Computed values

## bilayer GaNH3F3
r2SCAN+rVV10 results
vdW gap between facing atomic planes: 1.54 angstrom